Simulation summary

Within DFT (LDA), GaAlNSb (P3m1) is found to have a V/N of 18 A^3/atom.